Simulation summary

## MoSbS4 in P-1, no. 2
r2SCAN+rVV10 results
theoretical energy gap: 0.22 eV

## SrTeF6 in P2_12_12_1, no. 19
DFT-r2SCAN results
theoretical energy gap: 5.99 eV

## K3OsNb2O6(BO3)2 in Ima2
DFT-HSE06 results
theoretical energy gap: 2.04 eV

## AgScS2 in C2
DFT-r2SCAN results
theoretical energy gap: 1.26 eV

## EuYBiAuO6 in P-1, no. 2
DFT-r2SCAN results
theoretical energy gap: 0.00 eV

## AlVBO4 in Imma, no. 74
DFT-r2SCAN results
theoretical energy gap: 1.46 eV

## Sc(AsF6)F2 in Pnma, no. 62
r2SCAN+rVV10 results
theoretical energy gap: 5.80 eV

## copper manganese titanium oxide Cu2MnTiO6 in P-3m1, no. 164
r2SCAN+U results
theoretical energy gap: 0.00 eV